DFT results

an O vacancy with added 2 H near the interface of amorphous Al2O3 on amorphous InGaZnO4, 5.1 Å into the amorphous Al2O3 from interface 2 / HSE06 (remark: one site in one model; the passivant doesn't stay bonded at the defect) / total spin magnetization in charge state +4: 0.00 μ_B
oxygen vacancy near the a-SiO2/a-InGaZnO4 interface (model 2), distance to interface 1 = 0.5 Å, in a-InGaZnO4, nearest neighbors 1 × In, 1 × Si, 1 × Zn / HSE06 (remark: one site in one model) / total spin magnetization in charge state 0: 0.00 μ_B / minimum Zn-In distance across the vacancy (q = 0): 3.29 Å
a Si dangling bond (backed by three O) with As in place of the Si near the interface of SiO2 on the polar faces of 4H-SiC, 4.6 Å into the amorphous SiO2 from interface 1, the Si face, (0001), of 4H-SiC against SiO2 / HSE06 (remark: one site in one model) / total spin magnetization in charge state -1: 1 μ_B / minimum bond length at the As atom (As–O bond), charge state -1: 1.768 Å / net atomic charge on the As atom from IAO population analysis, charge state -1: 0.86 e / highest Hirshfeld atomic spin density, on As, q = -1: 0.75 μ_B
interstitially incorporated H close to where the SiO2 film meets the Si(001) substrate in model 3, on the a-SiO2 side, 5.6 Å from interface 1, bonds: 1 O at charge +1, 1 Si at charge -1 / HSE06 (remark: one site in one model) / total spin magnetization in charge state 0: 1 μ_B / net atomic charge on the H atom from IAO population analysis, charge state 0: 0.01 e / highest Hirshfeld atomic spin density, on H, q = 0: 0.75 μ_B